r²SCAN gives the 13 O atoms (those within 4 Å of the defect) at interstitial H (charge -1; as H on metal; nearest metals In at 1.8 Å, In at 2.0 Å, Ga at 3.3 Å, Ga at 3.4 Å and Ga at 3.5 Å) in a-In-Ga-O (cation ratio In:Ga = 3:1) (remark: not checked against measurements; a learned potential made the glass; usually not the lowest form at this charge; includes a lasting rearrangement of the glass; without the cell's charged background, about 0.2 eV higher per unit of positive charge) an average defect-induced change in the initial-state O 1s binding energy of the same atoms of -0.09 eV.

rev-vdW-DF2 gives a single As atom adsorbed on clean InAs(110) (remark: the same calculation in r2SCAN+rVV10 missed its lab check on barriers) a hopping diffusion barrier along the second easiest direction of 0.957 eV.

ωB97M-V/SMD//B3LYP-D4 with no outer waters gives the aqueous conversion of [WO(O2)(OH)2(H2O)2] (distorted pentagonal bipyramidal, singlet, ligand bound by 2 O) to [WO(O2)(OH)2] (square pyramidal, singlet, ligand bound by 2 O) (balanced by liquid water; ligand, in any protonation state: peroxide) (remark: not checked against measurements) a standard ΔG at 25 °C of 11.0 kJ/mol.

HSE06 on r2SCAN+rVV10 geometries gives rock salt GaN with Mg on 12.5% of the cation sites and Hf on 12.5% of the cation sites (stress-free, one quasi-random Ga36Mg6Hf6N48 cell) (remark: this method missed its lab check) a calculated Eg (counting any defect levels) of 2.7 eV.

harmonic transition-state theory on RPBE//rev-vdW-DF2 predicts that the surface reaction cyclo[CH(SiCl3)CHCHCHCH]* → cyclo[CH(SiCl2)CHCHCHCH]* + Cl* over the Si-terminated (10-12) plane of NbSi2 (remark: the surface itself rearranges) has a decadic logarithm of the forward rate coefficient in s⁻¹ at 200 °C of -4.1, a decadic logarithm of the forward rate coefficient in s⁻¹ at 300 °C of -1.0, a decadic logarithm of the forward rate coefficient in s⁻¹ at 400 °C of 1.1, a log10 of the reverse rate constant in s⁻¹ at 300 °C, per site at unit coverages of -2.4 and a log₁₀ of the surface reaction probability per collision from the gas phase at 300 °C of -20.5.

RPBE//rev-vdW-DF2 predicts that HCl(ads) → Cl(ads) + H(ads) on Mo(110) with 8.9 Cl atoms per nm² preadsorbed (1.12 nm² cell) (remark: the layer rearranges into a higher form than its reference, and a lower one may exist; the barrier may be too high, as the path starts above the reactants' lowest state) has an activation barrier for the back reaction starting from separately adsorbed products of 1.07 eV.

PBE0-D3(BJ)//ωB97X-D3(BJ) predicts that the gas-phase dissociative ionization e⁻ + PhCF3 → Ph⁺ + CF3 + 2 e⁻ (parent molecule: trifluoromethylbenzene) has a thermodynamic threshold (T = 0 K) of 12.78 eV.

r2SCAN-D4/SMD//B3LYP-D4 gives HF2⁻-induced splitting of In(OH)2(H2O)-OIn(OH)2(H2O) (In2O3 model cluster) at its In–O bond under aqueous conditions (3 further explicit waters, etchant at 1 mol/L, a path on which the metal first binds the new group) (remark: this method missed its lab check; the change with temperature is unreliable; the metal has fewer neighbors than in many solids, so may react far more easily than its film; the metal may hold too few waters; ωB97M-V's barriers on metals are below measured ones; forms with a further bridge, which can be much lower, were left out) a log10 of the reaction rate per bond in 1/s from the Eyring equation at 80 °C with 1 M etchant of 7.7.

r2SCAN ΔSCF on r2SCAN+rVV10 geometries gives a C atom (in C9H15Pt; bonded to H, 2 C and Pt, and to Ru of the surface; C-C 1.46 to 1.48 Å, C-Pt 2.41 Å, C-surface Ru 2.32 Å; one of 2 alike) of the adsorbed product of the step Pt(MeCp)Me3 → C9H15Pt* + H* (Pt(MeCp)Me3 dissociates at a C-H bond of the ring's methyl) on bare Ru(0001) (coverage 0.99 per nm²) (remark: its lab check passed, but had no case like this; the product may have lower forms) a C 1s core-level binding energy relative to EF (calibrated against one experimental peak) of 285.00 eV.

r2SCAN on HSE06 geometries predicts that the (V(Ge)–V(Si)) defect complex in zinc-blende Si0.5Ge0.5 (an ordered alloy, charge +1, spin 1/2, about Cs symmetry, nucleus: Ge with 3 Si at 2.38 to 2.40 Å, 6.11 Å from the atom with the most spin) (remark: the isotropic part lacks core polarization) has a ⁷³Ge Fermi contact hyperfine interaction of -65.2 MHz and an anisotropic ⁷³Ge hyperfine coupling constant b (A∥ = a + 2b) of -12.7 MHz.

RPBE gives Ti on Co's site in hcp Co (P63/mmc) (remark: this method missed its lab check) a lowest eigenvalue of the elastic dipole tensor (positive for lattice expansion) of 4.2 eV, a middle principal value of the elastic dipole tensor Pij (positive = expands the crystal) of 4.2 eV and a largest eigenvalue of the defect force-dipole tensor (positive when the defect expands the lattice) of 4.9 eV.

RPBE//r2SCAN+rVV10 predicts that the reaction HfCl3* → HfCl2* + Cl* (further dissociation; following HfCl4 → HfCl3* + Cl*; the grafted Hf is bonded to one N of the surface) on TiN(100) surface without adsorbates (1.16 nm² cell) (remark: not checked against measurements; a lower path may exist; its electronic state is in doubt) has an activation energy of 1.18 eV.